compound & space group & case & functional & calculated band gap E$_{g}$ [eV] \\
\hline
(100) monoclinic SnAgPd$_{4}$ surface & #12 & 4.2 Å film & DFT-HSE06 & 0.00 \\
rhombohedral MgLi$_{3}$O & #166 & - & DFT-r2SCAN & 0.00 \\